Simulation summary

Formula	Space group	Functional	Remark	Mixing energy relative to SrS and SrTe in the Fm-3m structure [meV per atom]
ordered SrTe0.75S0.25	Pm-3m	DFT (LDA)	doubtful: it includes the strain energy of another functional's geometry	71.00